Q: What does r2SCAN give for the dilute limit of Cu doping in ordered Hf₀.₅Ti₀.₅N (space group P4/mmm) (remark: it replaces Ti; with a chemical potential of -2.13 eV for the replaced atom)?
A: The E_sol relative to the pure solute element is 1.39 eV.

Task: estimate the r2SCAN+rVV10 result for BaSr₂Ga₂ (space group Cmc2₁).
Answer: bulk interlayer spacing 12.68 Å and minimum interatomic separation between neighbouring layers 4.52 Å